DFT results

α-cristobalite SiO2(101) slab with single (Q3) silanols at a coverage of 4.9 nm⁻², C atom (in C10H15Sr; bonded to 3 C and Sr; one of 5 alike) of reacted Sr(C5Me5)2 (split into C10H15Sr (on O) and C10H16 (with H from the slab, with no bond to the surface)), coverage 0.61 per nm² / r2SCAN+rVV10 (remark: other products may be lower) / shortest bond length C-C 1.42 Å / longest bond length C-C 1.50 Å / bond length C-Sr 2.76 Å / height above the adsorbate-free surface's top heavy atom 2.9 Å